| formula | symmetry | case | functional | remark | result |
|---|---|---|---|---|---|
| GeSnI4 | - | 2D sheet, -1.5% biaxial strain in its plane | PBEsol+D3 | - | calculated E_g (direct) 2.386 eV |
| Sr2RuSnO6 | P4/mmm | - | DFT (PBE) | not the ground state | a 4.017 Å; c lattice constant 8.190 Å; ρ_calc 6.169 g/cm3; mean nearest-neighbour (NN) spacing 2.171 Å; shortest O–X distance (X in the first shell) 2.009 Å; maximum distance from O to its first-shell neighbors 2.083 Å |